[r²SCAN+DMFT at 600 K, paramagnetic, with an assumed rate for phonons] LiBa₄CrRe₂O₁₂ [R3̄m], double counting: following, bands: r2scan, kelvin: 600 (remark: with mostly assumed scattering): electrical resistivity ρ of the paramagnetic phase at 600 K from DMFT = 316 micro-ohm cm, paramagnetic DMFT Seebeck coefficient at 600 K = -27 μV K⁻¹
[strained cells' levels (r²SCAN, without spin-orbit coupling)] Ag₂In₂Te₃Se [C2]: electron deformation potential = 4.9 eV
[r2SCAN meta-GGA] cerium tantalum vanadium sulfide Ce₂Ta₃V₃S₁₂ [P6̄2m]: mass density = 5.61 g/cc, decomposition energy (negative if stable) = 93 meV/atom, energy of cohesion = 5.57 eV/atom, N(EF) = 0.09 per eV per atom
[r²SCAN+U] potassium sodium nickel oxide KNaNi₂O₄ [P2₁/c]: bulk elastic modulus = 121 GPa
[r²SCAN+rVV10] zirconium tin telluride ZrSnTe₃ [Pnma]: BTE-calculated LTC along the a axis at 300 K using r2SCAN = 0.49 W/m·K, κ_lat,b (300 K, BTE, r2SCAN) = 2.21 W/m·K, lattice contribution to the c-axis thermal conductivity at 300 K from Boltzmann transport theory at the r2SCAN level = 0.46 W/m·K, phonon mean-free-path at a normalised accumulated thermal conductivity of 0.5 at 300 K (Peierls–Boltzmann equation, r²SCAN) = 15.5 nm, r2SCAN-BTE orientationally averaged lattice thermal conductivity at 300 K in the isotopically pure limit = 1.07 W/m·K, τ_4ph⁻¹/τ_tot⁻¹ for heat-carrying modes (r2SCAN-BTE, T = 300 K) = 15.8 %
[r²SCAN+U] Nb6V3O11 [P-3m1]: calculated smallest direct gap = 1.05 eV
[HSE06 hybrid DFT] KLa₂Ga₃Ge₅As₄O₂ [P2₁/m]: E_form = -1.05 eV/atom
[r2SCAN meta-GGA] In₃Te₂S [Imm2]: E_form = -0.42 eV/atom
[r²SCAN+U] TaW₅O₁₈(NO₂) [Cmm2]: E_form = -2.05 eV/atom
[r2SCAN meta-GGA] barium mercury sulfide Ba₂HgS₃ [Pnma], temperature: 300: lattice thermal conductivity along the most conductive direction at 300 K (BTE, r2SCAN) = 1.51 W/m·K, r2SCAN-BTE orientationally averaged lattice thermal conductivity at 300 K in the isotopically pure limit = 1.14 W/m·K, τ_4ph⁻¹/τ_tot⁻¹ for heat-carrying modes (r2SCAN-BTE, T = 300 K) = 7.8 %, phonon mean-free-path at a normalised accumulated thermal conductivity of 0.5 at 300 K (Peierls–Boltzmann equation, r²SCAN) = 23.8 nm, BTE-calculated LTC along the a axis at 300 K using r2SCAN = 1.02 W/m·K, κ_lat,b (300 K, BTE, r2SCAN) = 1.51 W/m·K
[r2SCAN meta-GGA] Hf6Al7 [R-3m]: E_form = -0.49 eV/atom
[HSEsol, of the electrons alone, at long wavelengths] Hg3CdGa2S2Cl6 [P-1]: birefringence Δn = 0.490, RI = 2.087
[r2SCAN meta-GGA] samarium tantalum oxide SmTaO₄ [Cmc2₁]: mass density = 8.25 g/cc, decomposition energy (negative if stable) = 62 meV/atom; vs measured: SmTaO4 (C2/c): density 8.55 g/cm³ (X-ray diffraction)
[r2SCAN meta-GGA] tantalum boride Ta₂B [P4₂/mnm]: E_form = -0.36 eV/atom
[r²SCAN, with independent particles] lanthanum magnesium sulfide La₃MgS₄ [R3̄m]: extinction coefficient k of the film at 193 nm = 1.81, index of refraction of the film at 193 nm = 2.41
[r2SCAN meta-GGA] Sc3Os3Ge2B [P-62m]: E_form = -0.73 eV/atom